Task: estimate the r²SCAN result for Ta at the Σ5 (310)[001] symmetric tilt grain boundary in fcc Cu (substituting on the most compressed Cu site, one solute atom per 0.81 nm²) (remark: this method missed its lab check).
Answer: segregation energy ΔE_seg from a bulk Cu substitutional site (negative if bound) 0.41 eV